When ZnMg2Sc2 (space group #65) is calculated with r2SCAN meta-GGA, the distance between the nearest scandium and zinc atoms is 2.87 Å and the minimum Mg–Mg interatomic distance is 3.14 Å.
We ran r2SCAN+U on VSc2MnO6 (space group #1) and found that its distance between the nearest vanadium and oxygen atoms is 1.81 Å, its distance between the nearest scandium and oxygen atoms is 2.03 Å and its distance between the nearest manganese and oxygen atoms is 2.05 Å.
We ran r2SCAN meta-GGA on Ni3Ti3GeSi2 (space group #189) and found that its distance between the nearest nickel and silicon atoms is 2.31 Å, its distance between the nearest nickel and germanium atoms is 2.42 Å and its distance between the nearest titanium and silicon atoms is 2.59 Å.
When Nb6BiS8 (space group #147) is calculated with r2SCAN meta-GGA, the distance between the nearest niobium and sulfur atoms is 2.46 Å and the distance between the nearest bismuth and sulfur atoms is 3.20 Å.
When BaMgZn2Ga2 (space group P-3m1) is calculated with r2SCAN meta-GGA, the distance between the nearest zinc and gallium atoms is 2.55 Å, the distance between the nearest magnesium and zinc atoms is 2.90 Å and the distance between the nearest barium and gallium atoms is 3.49 Å.
When ReK2BrCl6 (space group #1) is calculated with r2SCAN+rVV10, the distance between the nearest rhenium and chlorine atoms is 2.29 Å, the distance between the nearest potassium and chlorine atoms is 3.08 Å and the distance between the nearest bromine and chlorine atoms is 3.09 Å.
When Ga2In5Ca4 (space group #10) is calculated with r2SCAN meta-GGA, the minimum Ga–Ga interatomic distance is 2.58 Å, the distance between the nearest indium and gallium atoms is 2.92 Å, the minimum In–In interatomic distance is 2.97 Å and the distance between the nearest calcium and gallium atoms is 3.11 Å.
We ran r2SCAN meta-GGA on CuAg5F8 (space group #82) and found that its distance between the nearest copper and fluorine atoms is 1.91 Å and its distance between the nearest silver and fluorine atoms is 2.16 Å.
We ran r2SCAN+U on Li4Mn3FeB4O12 (space group #1) and found that its distance between the nearest boron and oxygen atoms is 1.37 Å, its distance between the nearest lithium and oxygen atoms is 1.87 Å, its distance between the nearest iron and oxygen atoms is 1.98 Å and its distance between the nearest manganese and oxygen atoms is 2.06 Å.
When CeCoP2O8 (space group #12) is calculated with r2SCAN+U, the distance between the nearest phosphorus and oxygen atoms is 1.53 Å, the distance between the nearest cobalt and oxygen atoms is 2.05 Å and the distance between the nearest cerium and oxygen atoms is 2.39 Å.
We ran r2SCAN+rVV10 on Ag2Na3RbSb2 (space group #6) and found that its distance between the nearest silver and antimony atoms is 2.70 Å, its distance between the nearest sodium and antimony atoms is 3.19 Å, its minimum Na–Na interatomic distance is 3.32 Å and its distance between the nearest rubidium and silver atoms is 3.44 Å.
We ran r2SCAN meta-GGA on Ga3Nb2Zr4N3 (space group #15) and found that its distance between the nearest niobium and nitrogen atoms is 2.19 Å, its distance between the nearest zirconium and nitrogen atoms is 2.23 Å and its minimum Ga–Ga interatomic distance is 2.77 Å.